Compound, Theory, Remark, Interlayer spacing at the contact [Å]
Mo(111) contact to GeSe monolayer, r2SCAN+rVV10, the sheet didn't stay whole, 1.077